First-principles data

With r²SCAN, we obtain for orthorhombic Ra2GeO4 in Pnma a G-modulus of 23 GPa and a Young's modulus of elasticity of 62 GPa.

Calculations on CaGeSe2 in Pm with G0W0 from r2SCAN, before the exciton yield a calculated G₀W₀ quasiparticle gap (excitonic effects neglected) of 1.25 eV.

Calculations on orthorhombic BaMn2OTe2 in Imm2 with r2SCAN+rVV10 yield a maximum on-site magnetic moment of 3.68 Bohr magnetons, a μ0M of 0.00 T and a FM stabilisation energy against the most favourable competing order of -126 meV per magnetic atom.

Calculations on rhombohedral Ti7B10N2 in R-3m with r²SCAN yield a density of 4.72 g/cc, an energy relative to the most stable decomposition products of 13 meV/atom, a cohesive energy of the solid of 6.75 eV per atom and a density of states at the Fermi level of 0.15 per eV per atom.

With DD-r2SCANH with spin-orbit coupling, we obtain for cubic ordered BeTe0.75Se0.25 in P-43m a calculated energy gap of 2.82 eV.

Calculations on triclinic Na2Cr3Hf4Si3O24 in P-1 with HSE06 yield a calculated energy gap of 1.13 eV.

Calculations on cubic Li2PtAl in F-43m with r²SCAN yield a bulk modulus B0 of 92 GPa.

Calculations on hexagonal Ir3Sn2Sb in P-62m with r²SCAN yield a calculated energy gap of 0.00 eV.

Calculations on an orthorhombic Sc2NbB5(111) slab in Pmma with r²SCAN yield a specific surface energy of 2.78 J/m^2.

Calculations on cubic Ti3Al2O in P4_132 with linear response in r2SCAN yield an electron-phonon coupling strength of 0.33.

Calculations on monoclinic Pb4Cu2Se4S in Cm (no spin) with r²SCAN yield a density of 7.63 g/cc and a cohesive energy of the solid of 3.42 eV per atom.

With r²SCAN, we obtain for Sr4Ag2HgCd3V6O24 in C2/c a formation energy from the elements of -2.36 eV per atom.

Calculations on cubic TlIn2S4 in Fd-3m with r²SCAN yield a G-modulus of 12 GPa and a Young's modulus of elasticity of 32 GPa.

With r²SCAN, we obtain for cubic TiCoBi in F-43m a G-modulus of 62 GPa and a Young's modulus of elasticity of 162 GPa.

Calculations on hexagonal scandium monosulfide in P6_3/mmc with anisotropic Eliashberg theory in r2SCAN yield an anisotropic Eliashberg Tc (r2SCAN, with any spin-orbit correction) of 1.5 K.

With perturbation theory (r2SCAN), we obtain for CuAuGa2Te4 in Pc (temperature: 600, bands: hse06, carriers: holes, doping: 19) an optical dielectric constant (AMSET input) of 12.2.

With r2SCAN+U+rVV10, with HSE06's ε∞, we obtain for monoclinic Cu(BF4)F in C2/m a highest Γ-point phonon frequency including LO–TO splitting of 1320 1/cm and a combined spectral width of the hyperbolic regions of 382 1/cm.

With r²SCAN, we obtain for cubic Na3Al3W2O12 in Ia-3d a formation energy from the elements of -2.66 eV per atom.

With strained cells' stresses (r2SCAN), we obtain for cubic antiperovskite Sr3BiN (temperature: 900, bands: hse06, carriers: holes, doping: 19) a longitudinal elastic constant cl (input to AMSET) of 101 GPa.

Calculations on tetragonal Ag2HgSiTe4 in I-4 (temperature: 300, bands: hse06, carriers: electrons, doping: 19) with AMSET without the carriers' screening of phonons (r2SCAN's bands fitted to HSE06's, with spin-orbit coupling) yield an AMSET-calculated electron mobility μe at 300 K of 609 cm2/V·s, an AMSET-calculated n-type mobility at 300 K along the axis with the second-highest mobility of 608 cm2/V·s, a POP share of the total electron scattering rate at 300 K (pure crystal) of 97 %, a Fröhlich scattering rate for electrons in the pristine material at 300 K of 28.1 per ps, an AMSET carrier mobility at an n-type doping level of 10¹⁹ cm⁻³ and T = 300 K of 353 cm2/V·s and an electrical conductivity σ calculated with AMSET for 10¹⁹ cm⁻³ electron doping at 300 K of 566 S/cm.

With r2SCAN+U+rVV10, we obtain for monoclinic NbVO5 in P2_1/c a V/N of 15.8 Å³ per atom.

With HSE06, we obtain for tetragonal PbLa2S4 in I-42d a m*_DOS,e (HSE06) of 1.04 mₑ, a HSE06 Fermi surface complexity factor for electrons of 2.3, a HSE06 conduction-band effective mass in the light-mass direction of 0.31 mₑ, an effective mass m* of electrons along the axis of largest mass from the HSE06 hybrid functional of 1.10 mₑ, a minimum same-k energy spacing from the lowest conduction band to the next near the conduction band minimum in HSE06 of 0.54 eV and an assured HSE06 conduction-band complexity factor of 2.3.

With r2SCAN+U, we obtain for cryolite-type sodium hexafluoromanganate(III) a G-modulus of 23 GPa and a Young's modulus of elasticity of 61 GPa.

With r²SCAN, we obtain for Sr6La2Al4O15 in Cmc21 a calculated energy gap of 4.55 eV.